With r²SCAN+rVV10, we obtain for a ferroelectric Pca2_1 Hf0.5Zr0.5O2(001) film sandwiched between Mo(110) electrodes under short-circuit conditions (8 cation planes thick, ordered alloy, bcc Mo strained to fit the film, abrupt single-domain model, polarization counted from cubic fluorite, with Sc in place of all the outermost cations and 1/2 O removed for each outermost cation at its top interface, polarized away from the top interface, at the interface that the polarization points toward) (remark: not checked against measurements; the film reconstructed here) an area-normalised count of contacts from film oxygen to electrode molybdenum of 11.4 per nm², a d_min(O_film–Mo_electrode) of 2.07 Å, an avg. contact length, film O to electrode Mo of 2.16 Å, an area-normalised count of contacts from film hafnium to electrode molybdenum of 13.9 per nm², a d_min(Hf_film–Mo_electrode) of 2.80 Å and an avg. contact length, film Hf to electrode Mo of 3.30 Å.
Calculations on a ferroelectric Pca2_1 ZrO2(001) film sandwiched between Mo(110) electrodes under short-circuit conditions (8 cation planes thick, bcc Mo strained to fit the film, abrupt single-domain model, polarization counted from cubic fluorite, with 1/2 O added for each outermost cation at its top interface, polarized toward the top interface, at the interface that the polarization points away from) with r²SCAN+rVV10 (remark: not checked against measurements) yield an area-normalised count of contacts from film oxygen to electrode molybdenum of 18.8 per nm², a d_min(O_film–Mo_electrode) of 2.06 Å, an avg. contact length, film O to electrode Mo of 2.18 Å, an area-normalised count of contacts from film zirconium to electrode molybdenum of 26.3 per nm², a d_min(Zr_film–Mo_electrode) of 2.94 Å and an avg. contact length, film Zr to electrode Mo of 3.41 Å.